Simulation summary

Compound & Case & Method & Remark & Result \\
\hline
gaseous Ru(cod) & name: (1,5-cyclooctadiene)ruthenium & ωB97M-V//ωB97X-D3(BJ) & not checked against measurements; more diffuse functions might bind the anion more & adiabatic electron affinity 0.03 eV; vertical photodetachment energy of the anion 0.01 eV \\
gaseous SiH2(iBu) & name: dihydrido(isobutyl)silicon & PBE0-D3(BJ)//ωB97X-D3(BJ) & this method's mean absolute error is over its lab check's limit & adiabatic electron affinity 1.13 eV \\
reaction of the OH⁻ anion with SiF₃–SnH₃ (model compound for SiGeSn) that cleaves the Si–Sn linkage in water & with 3 extra explicit water molecules and 1 M etchant, via an associative route & r2SCAN-D4/SMD//B3LYP-D4 & this method missed its lab check & Gibbs energy of the fourth intermediate relative to the separated reactants (with the bond broken and a new group on the center, 25 °C) -83.5 kJ/mol; G_rel (TS5, H transfer, 25 °C, zero at separated reactants) -78.1 kJ/mol; ΔG_PC relative to isolated reactants (T = 25 °C) -158.6 kJ/mol \\
bare Pt(111) & dicarbonyl(cyclopentadienyl)(ethyl)ruthenium adsorbed, 1.07 nm² cell, gas at 10 Pa & transition-state theory on optB88-vdW//r2SCAN+rVV10 & not checked against measurements; its electronic state is in doubt & log10 of the equilibrium fractional coverage by the intact molecule at 250 °C, ignoring reactions 0.0 \\